Simulation summary

Formula & Symmetry & Method & Result \\
\hline
Li3Dy2TmSe6 & C2/m & r2SCAN & electron effective mass along [100] 0.41 m_0; electron effective mass along b 0.41 m_0; m$_e$* (⊥ ab) 0.54 m_0 \\
MgMnF$_4$ & P2$_1$/c, No. 14 & r²SCAN+U & electron effective mass at 5° from [101] 0.54 m_0; electron effective mass along b 0.56 m_0; electron effective mass at 5° from [10−1] 0.57 m_0 \\
LiTlFe$_2$Br$_8$ & C2/m, No. 12 & r²SCAN+U+rVV10 & electron effective mass along [100] 18 m_0; electron effective mass along b 26 m_0 \\
HfZrPt$_2$Sn$_2$ & Pm, No. 6 & r2SCAN & electron effective mass along b 0.82 m_0; CB effective mass m$_e$* at 19° from the a* direction 0.84 m_0; electron effective mass at 19° from the c axis 0.85 m_0 \\
CsGdCdSe3 & Cmcm & r²SCAN+rVV10 & c-axis electron effective mass 20 m_0; electron effective mass along [100] 32 m_0 \\
Ca$_2$ZnRhO$_6$ & C2/m, No. 12 & r2SCAN & CB effective mass m$_e$* at 17° from the a* direction 1.4 m_0; electron effective mass at 17° from the c axis 2.4 m_0; electron effective mass along b 2.6 m_0 \\
PmGaTeO$_6$ & P-31c, No. 163 & r2SCAN & in-plane electron effective mass m*$_{ab}$ 0.47 m_0; c-axis electron effective mass 0.56 m_0 \\
La$_3$ScS$_6$ & P2$_1$/m, No. 11 & r²SCAN+rVV10 & electron effective mass along b 0.58 m_0; electron effective mass at 5° from [101] 0.79 m_0; electron effective mass at 2° from [10−1] 1.6 m_0 \\